Calculated properties

## a-InGaZnO4 (cooling rate 270 K/ps), O atom (bonded to 1 In and 2 Ga; 3.38 Å from the defect) at an O vacancy (charge +2; the missing O was bonded to 3 In and 1 Ga; nearest metals In at 2.2 Å, In at 2.3 Å, Ga at 2.3 Å, In at 2.7 Å and In at 3.4 Å)
HSE06 on r2SCAN geometries results
remark: such values missed their lab check; a learned potential made the glass; the structure isn't a minimum in HSE06
NQCC C_Q for ¹⁷O: 6.01 MHz